otherwise H-covered Si(110), band of the Si-H stretch of SiH bonded to Ge (one mode per cell) at the reacting site after the step SiH2Cl* → SiH* + HCl(g) (at two bonded surface atoms (Ge-SiH2Cl and Ge-H)), 1.3 nm² cell
functional: r2SCAN+rVV10
remark: the product may have lower forms
ω_harm: 2021 cm⁻¹
Morse-estimated fundamental ν01: 1942 cm⁻¹
harmonic frequency with H replaced by D: 1453 cm⁻¹

trigonal Pd₂Al₃ (#164), off-center substitutional Cl at the Al site, Al (1a) site
functional: r2SCAN + defect scattering theory
remark: not checked against measurements
orientationally averaged specific residual resistivity (dilute limit): 23.7 μΩ cm per at.%
a-axis residual resistivity per atomic percent in the dilute limit: 19.7 μΩ cm per at.%
specific residual resistivity along the c axis (dilute limit): 31.9 μΩ cm per at.%

bond scission of adsorbed CH₃C(CH)CH₃ that gives CH₃C(C)CH₃* and H* on tungsten (110)
functional: rev-vdW-DF2
remark: this method missed its lab check
forward activation barrier from the adsorbed reactant: 0.34 eV

InGaZnO₄ (amorphous), O atom (bonded to 2 Ga and 1 Zn; to 1 In, 1 Ga and 1 Zn without the defect; 3.45 Å from the defect) at interstitial H (charge -1; as a hydroxyl; nearest metals Ga at 2.4 Å, In at 2.5 Å, In at 2.7 Å, In at 2.9 Å and In at 3.1 Å)
functional: HSE06 on r2SCAN geometries
remark: such values missed their lab check; a learned potential made the glass; metals trap two of the electrons, and in HSE06 such forms are almost never as stable as charge +1; includes a lasting rearrangement of the glass
oxygen-17 quadrupolar coupling C_Q: 4.58 MHz

amorphous indium gallium oxide with an atomic In:Ga ratio of 1:1, O atom (bonded to 2 In and 1 Ga; to 3 In and 1 Ga without the defect; 2.44 Å from the defect) at an O vacancy (charge +2; the missing O was bonded to 4 In; nearest metals In at 2.1 Å, In at 2.2 Å, In at 2.5 Å, In at 2.7 Å and Ga at 3.7 Å)
functional: DFT-r2SCAN
remark: not checked against measurements; a learned potential made the glass; without the cell's charged background, about 0.2 eV higher per unit of positive charge; with the core hole its sign may differ
O 1s BE shift (initial state only) vs. mean O BE of the defect-free film: -0.09 eV
initial-state oxygen 1s core-electron binding energy minus that of the same atom without the defect: -0.07 eV

bond scission of adsorbed RhCl(CO) that gives Rh(CO)* and Cl* on rhodium (211)
functional: harmonic transition-state theory on optB88-vdW//rev-vdW-DF2
remark: the same calculation in rev-vdW-DF2 missed its lab check on barriers
base-10 logarithm of the forward reaction rate constant in s⁻¹ at 200 °C: 11.6
base-10 logarithm of the forward reaction rate constant in s⁻¹ at 300 °C: 11.9
base-10 logarithm of the forward reaction rate constant in s⁻¹ at 400 °C: 12.1
log10 of the reverse reaction rate per site in s⁻¹ at unit coverages and 300 °C: 10.3

amorphous Na2Si2O5, reaction Si-O + H2O → Si-OH + H-O of one molecule with one Si-O bond, at one 1.57 Å bond picked for a low transition state, with the attacked Si bonded to 4 O, and the leaving O to 1 Si and 3 Na at angles of 119°, 119° and 120° to the bond
functional: rev-vdW-DF2 on r2SCAN+rVV10 geometries
remark: the same calculation in r2SCAN+rVV10 missed its lab check on reaction energies; a learned potential made the glass; other bonds change too; the search is unsure in glasses with a metal; the attacked bond doesn't fully break
overall reaction energy from the free gas molecule and guest-free glass to the product (negative if downhill): -0.23 eV

TaCl₄I···AlClI₂ product complex formed by gas-phase ligand exchange between TaCl₅ and AlI₃, total electron spin 0
functional: r2SCAN-D4//ωB97X-D3(BJ)
remark: not checked against measurements
enthalpy minus the summed enthalpies of the isolated reactants, all at 298 K: -77.5 kJ mol⁻¹

gas-phase reaction Hf(N(CH3)2)3Cp + cyclo[CH2SiH2CH2SiH2] → Hf(CH2SiH2CH2SiH2N(CH3)2)(N(CH3)2)2Cp, second reactant: a molecular model of a carbosilane ring of two Si; surface modeled: a low-k organosilicate
functional: ωB97M-V//ωB97X-D3(BJ)
remark: not checked against measurements; another of the model's groups binds in the highest saddle, which may lie too low
activation enthalpy ΔH‡ at 298 K for the singlet pathway from isolated reactants: 41.7 kJ mol⁻¹

a 4-layer stack of BN in Ab Bc Ca Ab stacking, sites lettered from the bottom, anions in capitals
functional: optB86b-vdW
remark: not checked against measurements
difference in mean electrostatic potential at the atomic sites (layer 2 minus layer 1, counted from the bottom): 163.0 mV
difference in mean electrostatic potential at the atomic sites (layer 3 minus layer 2, counted from the bottom): 146.1 mV
difference in mean electrostatic potential at the atomic sites (layer 4 minus layer 3, counted from the bottom): 117.9 mV

CCHCHCHC adsorbed on the Cu(111) surface
functional: r2SCAN+rVV10//rev-vdW-DF2
remark: the same calculation in rev-vdW-DF2 missed its lab check
energy of formation from CH₄(g) and H₂(g): 8.07 eV

bilayer of a-HfO₂ on top of a-In₂O₃, O atom (bonded to 3 In at 2.07 to 2.34 Å and 1 Hf at 2.23 Å; 0.9 Å into the amorphous In2O3 from the interface) in a stack
functional: r2SCAN ΔSCF on HSE06 geometries
remark: atoms' shifts narrowly missed their lab check; one small model of the interface
O 1s binding energy shift relative to the average inside the amorphous In₂O₃: 0.05 eV

complex of one oxygen vacancy and added SH near the boundary between an amorphous SiO₂ film and the underlying amorphous InGaZnO₄ (atomistic model 2), within non-crystalline InGaZnO₄, 1.2 Å from interface no. 1
functional: DFT-r2SCAN
remark: one site in one model; the defect moves or rebonds away from this site; a nearby site is lower; a lower structure may be missing; the passivant doesn't stay bonded at the defect; includes a wider rearrangement of the stack; not checked against measurements
passivation reaction energy (negative if exothermic) exchanging atoms with orthorhombic S8 and H2 molecules (Fermi level at mid-gap of amorphous InGaZnO4): -2.10 eV
defect passivation energy using H₂S precursor, 1/2 H₂ released, mid-gap Fermi level of amorphous InGaZnO₄ (negative = energy released): -1.82 eV

cation-codoped polar orthorhombic HfO₂ containing Gd (3.12% of cation sites) and Nb (3.12% of cation sites), zero stress, single Hf₃₀GdNbO₆₄ SQS, lowest-energy unconstrained switching path found, 32 f.u. reversed
functional: r2SCAN+rVV10
remark: not checked against measurements
polarization switching barrier: 58.1 meV per formula unit

cubic NiSi₂ (nickel disilicide) (#225), freestanding 1.24 nm thick membrane with (111) surface orientation, made, 12 atomic planes, both sides ending in Si 0.78 Å above the adjacent Ni plane as cut, ordered H overlayer adsorbed on the upper side at 8 atoms nm⁻², current in the [12̄1] direction at 300 K
functional: RPBE on rescaled r2SCAN geometries
remark: not checked against measurements
ballistic conductance normalised to width: 8.12 G₀/nm
Sharvin conductance per unit area: 0.498 ×10¹⁵ S/m²
ratio of ballistic conductance per cross-sectional area to that of the bulk: 0.802
σ/σ_bulk (same constant τ): 0.706
ballistic conductance normalised by that of the bare film for the same transport direction: 0.902

graphite(0001) surface, one impact of a neutral 48 eV Ar atom, 0° off normal, aimed 0.1 Å from the center of the most open top-layer hollow, initial line of flight 1.32 and 1.36 Å from two top C atoms, T_sub = 0 K, depth w.r.t. the uppermost host atom (+ below, − above)
functional: r2SCAN molecular dynamics
remark: one trajectory, not a mean
potential energy change at 0.9 fs: -0.02 eV
potential energy change at 5.1 fs: 0.46 eV
potential energy change at 9.5 fs: 3.84 eV
potential energy change at 14.2 fs: 15.85 eV
potential energy change at 16.4 fs: 22.14 eV
potential energy change at 22.6 fs: 28.23 eV

NH3 adsorbed on amorphous SiO2 with 4.1 OH per nm², coverage 0.69 per nm², intact
functional: RPBE-D3//r2SCAN+rVV10
remark: the same calculation in r2SCAN+rVV10 missed its lab check; one small patch, and a learned potential made the glass; the surface is metastable, as it has a lower form
adsorption energy (negative if bound): -0.86 eV

the aqueous cleavage of the Si-O bond of Si(OCH3)2(CH2CH2CH3)-OCH3 by acid hydrolysis with H3O⁺, 3 further explicit waters, etchant at 1 mol/L, associative path
functional: PBE0-D3(BJ)/SMD//B3LYP-D4
remark: this method missed its lab check; probably too high, as the hydronium must stay beside the bond
activation free energy at 25 °C (largest rise from the reactants or any earlier minimum): 90.3 kJ mol⁻¹
per-bond log10 TST rate (rate in s⁻¹) for 1 M etchant at T = 25 °C: -3.0

the gas-phase dissociation CF3CF=CH2⁻ → CF3CFCH⁻ + H, parent molecule: 2,3,3,3-tetrafluoropropene
functional: ωB97M-V//ωB97X-D3(BJ)
remark: not checked against measurements; the ion is at best metastable
ΔE_diss(0 K): 2.20 eV

orthorhombic ZrPdSi (#62), at the r2SCAN equilibrium geometry, lattice constants ordered b < a < c
functional: r2SCAN + Boltzmann transport with a constant mean free path
remark: not checked against measurements
transverse ordinary magnetoresistance Δρ/ρ0 (three-axis mean, B × mean free path = 100 T·nm): 4.3 %
transverse ordinary magnetoresistance Δρ/ρ0 (three-axis mean, B × mean free path = 1000 T·nm): 140 %
orbital Δρ∥/ρ0 averaged over three axes at Bℓ = 100 T·nm: 0.94 %
orbital Δρ∥/ρ0 averaged over three axes at Bℓ = 1000 T·nm: 14 %

amorphous 2:2:1 indium-gallium-zinc oxide, nearest metal to an H on metal at interstitial H (charge -1)
functional: r2SCAN ΔSCF
remark: not checked against measurements; a learned potential made the glass; some sites aren't minima in HSE06; some sites include a lasting rearrangement of the glass; most sites probably have a lower form
In 3d ΔBE spread (1σ over the 15 selected sites that are In): 0.25 eV

gaseous HfF(NMe2)3, name: tris(dimethylamido)fluorohafnium
functional: B2GP-PLYP-D3(BJ)//ωB97X-D3(BJ)
remark: not checked against measurements; the ion is at best metastable
adiabatic electron affinity EA_ad: -0.62 eV
anion VDE: 0.62 eV

reaction Co(CH2CHCH2)(CO)3(g) + 2/3 Si3H8(g) → CoSi2(s) + CH3CHCH2(g) + 3 CO(g) + 13/6 H2(g)
functional: ωB97M(2) with measured sublimation enthalpies and rev-vdW-DF2's formation energy of the solid
remark: the same calculation in ωB97M-V missed its lab check
298 K reaction enthalpy: 1.32 eV

tetragonal Ta₅As₄ (#87), r²SCAN geometry
functional: PBEsol + Boltzmann transport with a constant relaxation time
remark: the same calculation in r2SCAN missed its lab check on Hall coefficients for a constant mean free path; so anisotropic that a polycrystal's value can lie far from the mean
normal Hall coefficient at 295 K (low field along a, negative for n-type conduction): 3.12 ×10⁻¹⁰ m³/C
weak-field ordinary Hall constant at 295 K for a c-axis field (positive if hole-like): -32.5 ×10⁻¹⁰ m³/C
direction-averaged initial slope dρ_H/dB of the ordinary Hall resistivity at 295 K (negative if electron-like): -8.77 ×10⁻¹⁰ m³/C